formula & space group & case & method & remark & result \\
\hline
PtRhLa$_{2}$P$_{2}$ & P3m1, No. 156 & neutral Rh antisite on the P site (next to 3 Rh), 54-atom supercell & HSE & - & average DOS within approximately ±0.4 eV of the Fermi level 0.307 states/eV per atom \\
PdNiPt$_{2}$Hf$_{4}$Ge$_{4}$ & Cm, No. 8 & - & DFT-LDA & doubtful: it includes the strain energy of another functional's geometry & E$_{form}$ -0.90 eV/atom \\
La$_{4}$SrBa$_{2}$O$_{9}$ & R3, No. 146 & - & GGA-PBEsol & - & direction-averaged hole mass m$_{h}$ (harmonic mean) 2.688 mₑ; Ba$_{3}$La$_{4}$O$_{9}$–Sr$_{3}$La$_{4}$O$_{9}$ mixing energy (R3 endmembers as reference) -1.626 meV/atom \\
GaCu$_{2}$Zr & P6$_{3}$/mmc, No. 194 & - & GGA-PBEsol & - & C33 236.2 GPa; C44 66.08 GPa; VRH Poisson's ratio 0.302; v$_{L}$ (polycrystal) 5.364 km s⁻¹; polycrystalline shear wave velocity 2.855 km s⁻¹; Debye temperature (elastic) 386.4 K \\
HgTl$_{2}$Se$_{2}$(010) slab & Pbam, No. 55 & t$_{film}$ = 5.7 Å & rev-vdW-DF2 & doubtful: it includes the strain energy of another functional's geometry & surface energy σ 0.37 J/m^2 \\
InSb$_{3}$S$_{6}$ & Cmc2$_{1}$, No. 36 & nanosheet, 2 ML & r2SCAN+D3(BJ) & - & calculated minimum direct band gap 1.672 eV \\
Cr$_{4}$InAuS$_{8}$ & F$\bar{4}$3m, No. 216 & neutral Cr self-interstitial, 28-atom supercell & PBEsol+DMFT & - & maximum long-time d-shell magnetic moment in the paramagnetic phase 4.270 Bohr magnetons; instantaneous d-shell moment (maximum over sites) 4.358 Bohr magnetons \\
ordered CdS$_{0.5}$Se$_{0.5}$(11$\bar{2}$0) slab & P3m1, No. 156 & t$_{film}$ = 4.2 Å & HSE06@PBE & - & calculated electronic band gap 3.11 eV \\